Simulation summary

According to GAM, Pt₈Co (space group I4/mmm, No. 139) has a total magnetic moment per atom of 0.60 Bohr magnetons per atom.